Calculations on the elementary step (CH$_{3}$)$_{3}$CNH$_{2}$* → CH$_{3}$C(CH$_{2}$)(CH$_{3}$)NH$_{2}$* + H* on C$_{2}$H$_{5}$-covered Ru(0001) with 4.9 preadsorbed C$_{2}$H$_{5}$ per nm² (in-plane cell area 1.02 nm²) with RPBE//rev-vdW-DF2 (remark: the layer has a lower arrangement that the search missed; the layer rearranges into a higher form than its reference, and a lower one may exist; the search may have missed a lower arrangement of the layer; any barrier to entering the layer is left out) yield a transition-state level on the energy profile, with the gas-phase reactant as zero of 2.27 eV.
With RPBE//rev-vdW-DF2, we obtain for the elementary step MoO$_{2}$I$_{2}$* → MoO$_{2}$I* + I* on CO-covered Mo(110) with 10.7 preadsorbed CO per nm² (in-plane cell area 1.12 nm²) (remark: the barrier may be too high, as the path starts above the reactants' lowest state; the saddle has no imaginary mode on a rigid slab; the layer rearranges into a higher form than its reference, and a lower one may exist) a transition-state level on the energy profile, with the gas-phase reactant as zero of 3.33 eV and a TS energy shift, covered minus clean surface, gas-referenced of 7.02 eV.
With rev-vdW-DF2, we obtain for the elementary step HCHO* → HCO* + H* on the Rh(111) surface precovered by 2.5 Me-amd nm⁻² (1.57 nm² cell, Me-amd: N,N'-dimethylacetamidinate) (remark: this method missed its lab check on clean surfaces' barriers; any barrier to entering the layer is left out) a transition-state level on the energy profile, with the gas-phase reactant as zero of -1.11 eV.